Q: What does HSE12s give for the (100) surface of Ba2MgAs2 (Cmc21) (4.5 Å film)?
A: The E_vac − E_VBM is 2.72 eV.